Simulation summary

hydroxylated monoclinic HfO2(-111), with 2.3 terminal OH, 2.3 bridging OH and 2.3 H2O per nm², reaction O-H* + AlCl3 → O-AlCl2* + HCl (first ligand exchange), 1.31 nm² cell; r2SCAN+rVV10 (remark: other bonds change too); saddle-point distance R(H···Cl) of the bond formed in the reaction 1.50 Å; saddle-point distance R(Al···O) of the bond formed in the reaction 1.92 Å; saddle-point distance R(O···H) of the bond broken in the reaction 1.29 Å; saddle-point distance R(Al···Cl) of the bond broken in the reaction 3.34 Å; lower bound on the magnitude of the TS imaginary frequency 259 cm⁻¹